formula & space group & case & theory & formation energy from the elements [eV atom⁻¹] & experimental value \\
\hline
Li$_{4}$CuO$_{2}$F$_{3}$ & C2/m & - & r2SCAN+rVV10 & -2.41 & - \\
CuNiBr$_{4}$ & Pc & - & r2SCAN+U+rVV10 & -0.52 & - \\
Li2CuCo2O6 & C2/m & - & r2SCAN+U & -1.34 & - \\
Mg$_{3}$Zr$_{2}$N$_{3}$ & I4/mmm & - & DFT-LDA & -1.28 & - \\
SrFe$_{3}$O$_{4}$ & Pm-3n & - & r2SCAN+U & -1.80 & - \\
rock-salt CsF & Fm-3m & - & GGA-PBE & -2.63 & formation enthalpy -131.8 kcal/mol, or -2.858 eV/atom (single crystal, 298 K) \\
ordered CaSe$_{0.25}$S$_{0.75}$ & Cmmm & - & r2SCAN+rVV10 & -2.44 & - \\
TiVO$_{3}$ & R3c & - & GGA-PBE & -2.62 & - \\
K2NpO4Rb & Pmna, orthorhombic & - & r²SCAN & -2.37 & - \\
BeAl2S4 & Pnma & - & r2SCANh & -1.24 & - \\
Y$_{6}$CoTe$_{2}$ & P-62m & - & GGA-PBE & -0.68 & - \\
CoGeF$_{8}$ & Imm2 & - & r²SCAN & -2.13 & - \\
LiPb$_{2}$TaO$_{5}$ & P4mm & - & vdW-DF-cx & -2.02 & - \\
Li$_{2}$BeSe$_{2}$ & P-4m2 & - & HSE & -1.03 & - \\
RbCd$_{2}$Zn$_{2}$Sb$_{3}$ & R-3m & - & r2SCAN+rVV10 & -0.21 & - \\
Au$_{3}$Ti$_{4}$N$_{3}$ & R-3m & - & r²SCAN & -1.29 & - \\
NaClO$_{4}$ & I-42m & - & r²SCAN & -0.65 & NaClO4 (Cmcm): formation enthalpy -382.8 kJ/mol (298 K) \\
Cs$_{2}$HfF$_{6}$ & Fm-3m & - & r²SCAN & -3.69 & - \\
PtSbAs & P2$_{1}$3 & - & GGA-PBE & -0.47 & - \\
UHfTa$_{2}$C$_{4}$ & R-3m & non-spin-polarized & r²SCAN & -0.76 & - \\
CrTeI & Imma & - & r2SCAN+rVV10 & -0.46 & - \\
ordered K$_{2}$Mg$_{0.5}$Zn$_{0.5}$Si & C2/m & - & r²SCAN & -0.06 & - \\
Pr$_{5}$Fe$_{2}$B$_{6}$ & R-3m & - & GGA-PBE & -0.35 & - \\
Li$_{2}$Pd$_{2}$Sn & R3m & - & r²SCAN & -0.58 & - \\
Ni$_{2}$Ru & Immm & - & GGA-PBE & 0.11 & - \\
Cs$_{2}$NaCl & I4$_{1}$/amd & - & r2SCAN+rVV10 & -0.99 & - \\
Pb$_{7}$Th$_{3}$Si$_{6}$O$_{25}$ & P1 & - & r²SCAN & -2.69 & - \\
K4Hg3O4 & P4/mmm & - & r2SCAN+rVV10 & -1.08 & - \\
Li$_{6}$BeMoO$_{6}$F$_{2}$ & Fm-3m & - & r²SCAN & -2.42 & - \\
BaTiWN$_{4}$ & I-4 & - & HSE & -1.01 & - \\
Cs$_{3}$CoO$_{3}$(O$_{2}$) & Imma & - & r2SCAN+U & -1.25 & - \\
Rb$_{3}$Pd$_{8}$Tl$_{4}$ & R-3m & non-spin-polarized & r²SCAN & -0.08 & - \\